{"formula": "OH-terminated amorphous SiO2 (4.1 OH nm⁻²)", "case": "Hf atom (in HfI2; bonded to 2 I, and to 2 O of the surface) of the adsorbed product of the step O-H* + O-HfI3* → (O)2HfI2* + HI (earlier: HfI4 binds at O-H and loses I as HI), coverage 0.69 × 10¹⁴ cm⁻²", "xc": "PBEsol ΔSCF on r²SCAN+rVV10 geometries", "remark": "not checked against measurements; one small patch, and a learned potential made the glass; the surface is metastable, as it has a lower form; the product may have lower forms; less sure for a transition metal in a compound", "EB(Hf 4f7/2) − EB(Hf 4f7/2 of Hf bonded to 4 I in gas-phase HfI4) [eV]": -0.43}
{"formula": "OH-terminated amorphous InGaZnO4 (6.9 OH nm⁻²)", "case": "Hf atom (in C6H18HfN3; bonded to 3 N, and to 2 O of the surface) of the adsorbed product of the step O-H* + Hf(NMe2)4 → O-Hf(NMe2)3* + HNMe2, coverage 0.86 × 10¹⁴ cm⁻²", "xc": "PBEsol ΔSCF on r²SCAN+rVV10 geometries", "remark": "not checked against measurements; one small patch, and a learned potential made the glass; the surface is metastable, as it has a lower form; the product may have lower forms; less sure for a transition metal in a compound", "Hf 4f7/2 binding energy shift relative to Hf bonded to 4 N in gas-phase Hf(NMe2)4 [eV]": 0.01}
{"formula": "(-111)-oriented monoclinic HfO2 after surface hydroxylation (2.3 × 10¹⁴ terminal and 2.3 × 10¹⁴ bridging OH groups/cm²)", "case": "Hf atom (in Br3Hf; bonded to 3 Br, and to 3 O of the surface) of the adsorbed product of the step O-H* + HfBr4 → O-HfBr3* + HBr, coverage 0.76 × 10¹⁴ cm⁻²", "xc": "r²SCAN ΔSCF on r²SCAN+rVV10 geometries", "remark": "its lab check passed, but had no case like this; the product may have lower forms; less sure for a transition metal in a compound", "Hf 4f7/2 chemical shift referenced to the substrate's own Hf 4f7/2 line [eV]": 0.52, "initial-state component of the Hf 4f7/2 binding energy shift with respect to the substrate line [eV]": 0.56, "final-state component of the Hf 4f7/2 CLS (referenced to the substrate line) [eV]": -0.04}
{"formula": "MgO(111) after surface hydroxylation, with 13.1 OH/nm² in bridging positions", "case": "Hf atom (bonded to 4 Cl, and to 3 O of the surface) of intact adsorbed HfCl4, coverage 1.09 × 10¹⁴ cm⁻²", "xc": "r²SCAN ΔSCF on r²SCAN+rVV10 geometries", "remark": "not checked against measurements; less sure for a transition metal in a compound", "EB(Hf 4f7/2) − EB(Hf 4f7/2 of Hf bonded to 4 Cl in gas-phase HfCl4) [eV]": -4.41, "Hf 4f7/2 CLS in the initial-state approximation, relative to Hf bonded to 4 Cl in an isolated HfCl4 molecule [eV]": -3.38, "core-hole screening part of the Hf 4f7/2 CLS relative to Hf coordinated to 4 Cl in an isolated HfCl4 molecule [eV]": -1.03}
{"formula": "pristine tungsten (110) substrate", "case": "Hf atom (bonded to 4 Br, and to W of the surface) of intact adsorbed HfBr4, coverage 0.88 × 10¹⁴ cm⁻²", "xc": "PBEsol ΔSCF on r²SCAN+rVV10 geometries", "remark": "not checked against measurements; at best metastable, as a reacted form is lower; less sure for a transition metal in a compound", "Hf 4f7/2 BE shift from Hf with 4 bonded Br neighbors in HfBr4 vapor (WF of the adsorbate-free surface added) [eV]": -3.40}
{"formula": "bare Cu2O(111)", "case": "Hf atom (in Cl3Hf; bonded to 3 Cl, and to 2 O of the surface) of the adsorbed product of the step HfCl4 → HfCl3* + Cl*, coverage 0.81 per nm²", "xc": "HSE06 ΔSCF on r²SCAN+rVV10 geometries", "remark": "not checked against measurements; another termination may be more stable; the surface is metastable, as it has a lower form; the product may have lower forms; less sure, as electrons probably drifted into a level that the hole pulls down; less sure for a transition metal in a compound", "EB(Hf 4f7/2) − EB(Hf 4f7/2 of Hf bonded to 4 Cl in gas-phase HfCl4) [eV]": -2.56}
{"formula": "pristine molybdenum (110) substrate", "case": "Hf atom (in Cl3Hf; bonded to 3 Cl, and to 4 Mo of the surface) of the adsorbed product of the step HfCl4 → HfCl3* + Cl*, coverage 0.89 × 10¹⁴ cm⁻²", "xc": "PBEsol ΔSCF on r²SCAN+rVV10 geometries", "remark": "not checked against measurements; the product may have lower forms; less sure for a transition metal in a compound", "Hf 4f7/2 BE shift from Hf with 4 bonded Cl neighbors in HfCl4 vapor (WF of the adsorbate-free surface added) [eV]": -3.84}
{"formula": "hydroxylated (111)-oriented slab of bixbyite In2O3 with 3.4 bridged OH groups per nm²", "case": "Hf atom (in C6H18HfN3; bonded to 3 N, and to 2 O of the surface) of the adsorbed product of the step O-H* + Hf(NMe2)4 → O-Hf(NMe2)3* + HNMe2, coverage 0.56 × 10¹⁴ cm⁻²", "xc": "PBEsol ΔSCF on r²SCAN+rVV10 geometries", "remark": "not checked against measurements; the product may have lower forms; less sure for a transition metal in a compound", "Hf 4f7/2 binding energy shift relative to Hf bonded to 4 N in gas-phase Hf(NMe2)4 [eV]": -0.56}